Co$_3$Cu$_4$ in #44 by BLYP → mean density of states in a window of roughly ±0.2 eV centred on E$_F$ 0.915 states/eV per atom, near-E$_F$ spin polarization -63.38 %, largest atomic spin magnetic moment 1.581 μB
Sc$_4$InGeC$_2$ in #187 by MACE-MPA-0 (machine-learned potential) → modulus of rigidity (Hill average) 50.30 GPa, Hill Young's modulus E$_H$ 125.6 GPa, c$_{11}$ 165.3 GPa, c$_{12}$ 60.81 GPa, c$_{13}$ 32.78 GPa, c$_{33}$ 168.2 GPa